Calculated properties

Ti2CO2 [I-4m2], 8 GPa / DFT (PBE) / lattice parameter along the a axis: 3.261 Å / unit-cell parameter c: 11.11 Å / density: 3.926 g/cc / mean distance to the closest neighbouring atom: 1.874 Å / shortest O nearest-neighbour distance: 1.836 Å / distance from oxygen to the furthest atom in its first coordination sphere: 1.836 Å
HfW3Mo2N6 [C2/m] / DFT (PBE) / lattice parameter along the a axis: 14.94 Å / unit cell dimension b: 2.897 Å / unit-cell parameter c: 5.787 Å / density: 13.34 g/cc / mean distance to the closest neighbouring atom: 2.183 Å / conventional unit-cell parameter β: 90.12 deg